Calculated properties

SevenNet-l3i5 (machine-learned potential) gives a (010)-oriented Bi3ScO6 surface (space group P21/c) (9.2 Å thick layer) a surface formation energy of 0.4 J m⁻². HSE gives CrMg3N4 (space group Pmn21) a computed maximum bandgap in the neighbourhood of the Fermi energy of 2.984 eV and a computed E_gap (HOMO-LUMO) of 2.984 eV. HSE predicts that a (110) slab of PdFe2Ti3 (~8 Å thick, indexed on the ordered crystal's axes, outermost Fe replaced by Mn) has a DOS within ~0.2 eV of EF of 0.512 states/eV per atom. SG4 gives AuYO2 (space group R-3m) a directionally averaged hole effective mass (harmonic mean) of 0.544 m_0. optB88-vdW predicts that a (100)-oriented Pt3W surface (space group Pmmn) (4.5 Å thick layer) has a DOS within ~0.2 eV of EF of 0.813 states/eV per atom. GGA-PBEsol gives a (11-20)-oriented RhCaSb2 surface (space group R3m) (6.4 Å thick layer) a DOS within ~0.2 eV of EF of 0.530 states/eV per atom. r²SCAN gives a (001)-oriented Pd5CoFe6 surface (space group Immm) (11.2 Å thick layer) a DOS within ~0.2 eV of EF of 0.747 states/eV per atom, a near-EF spin polarization of -63.70 % and a maximum local spin moment of 3.325 Bohr magnetons. GGA-PBEsol gives HfKCl3 (space group P63/mmc) (remark: doubtful) a DOS within ~0.4 eV of EF of 0.346 states/eV per atom. SevenNet-0 (machine-learned potential) gives LaNi2Pt2Ga6 (space group Amm2) a cell volume per atom of 17 Å^3/atom. GGA-PBEsol predicts that a neutral Sn-on-Ni antisite defect (next to 6 Sn and 3 Y) in SnNiY (space group P31m) (27-atom simulation cell) has a DOS within ~0.4 eV of EF of 0.413 states/eV per atom. MACE-MPA-0 (machine-learned potential) gives SrAs2S4 (space group P1) a Hill shear modulus of 8.46 GPa, a Hill-averaged Young's modulus of 22.01 GPa, a Poisson's ratio (Voigt–Reuss–Hill average) of 0.300, a longitudinal acoustic velocity (polycrystalline average) of 3.058 km s⁻¹, a transverse elastic wave velocity in the polycrystal of 1.634 km s⁻¹ and a Debye characteristic temperature from elastic data of 180.3 K. r2SCAN+D3(BJ) gives the (100) surface of Nb2In5 (space group P4/mbm) (10.0 Å film) a surface formation energy of 1.6 J m⁻². r²SCAN gives Al2InZn2 (space group I4/mmm) a unit cell dimension a of 3.982 Å, a cell parameter along the c axis of 11.55 Å, a density of 5.432 g/cc, an average nearest-neighbor distance ⟨dNN⟩ of 2.623 Å and a smallest interatomic separation of 2.421 Å. PBEsol+DMFT gives corundum-type V2O3 (space group R-3c) a long-time d-shell moment in the paramagnet (maximum over sites) of 1.625 Bohr magnetons and a largest instantaneous d-shell moment m_inst of 2.059 Bohr magnetons. vdW-DF3-opt2 gives a (10-10)-oriented AlZnPd4Zr2 surface (space group P-3m1) (3.7 Å thick layer) a computed energy gap of 0.0 eV. GGA-PBEsol gives the (11-20) surface of SrTiSb2 (space group R-3m) (6.2 Å film) a DOS within ~0.2 eV of EF of 0.940 states/eV per atom.